DFT results

Q: What does DFT (PBEsol) give for Cs2BiSbTe4 in C2/m (remark: doubtful)?
A: The hole mass (harmonic mean over directions) is 0.704 m_e.